{"compound": "SnTiO3", "space_group": "P21/m", "method": "r2SCAN", "⟨d_NN⟩ (Sn site, 5-fold coordination) [Å]": 2.453}